La$_3$Bi$_7$ (space group Cmmm)
functional: r2SCAN+rVV10
nearest-neighbour bond length d(La–Bi): 3.39 Å
Bi–Bi nearest-neighbor distance: 3.41 Å

Ba3BiN2 (space group Cmcm)
functional: r2SCAN+rVV10
N–N nearest-neighbor distance: 1.32 Å
nearest-neighbour bond length d(Ba–N): 2.60 Å
nearest-neighbour bond length d(Ba–Bi): 3.91 Å

Hf$_4$C$_2$BiSb (space group P$\bar{6}$m2)
functional: r²SCAN
nearest-neighbour bond length d(Hf–C): 2.30 Å
nearest-neighbour bond length d(Hf–Sb): 2.97 Å
nearest-neighbour bond length d(Hf–Bi): 3.10 Å

Cs$_2$CdTe$_2$ (space group Ibam)
functional: r2SCAN+rVV10
nearest-neighbour bond length d(Cd–Te): 2.87 Å
nearest-neighbour bond length d(Cs–Cd): 3.84 Å